Simulation summary

1. low-density amorphous InGaZnO4 (5.53 g/cm³), O atom (bonded to 1 In and 2 Ga; 3.48 Å from the defect) at an O vacancy (charge 0; the missing O was bonded to 1 In, 1 Ga and 1 Zn; nearest metals Ga at 1.6 Å, In at 1.8 Å, Zn at 1.9 Å, Zn at 3.1 Å and Zn at 3.1 Å): DFT-r2SCAN (remark: not checked against measurements; a learned potential made the glass; includes a lasting rearrangement of the glass; with the core hole its sign may differ) initial-state ΔBE(O 1s) vs. the O mean in the defect-free film -0.14 eV, defect-induced initial-state shift in the O 1s binding energy of the same atom -0.43 eV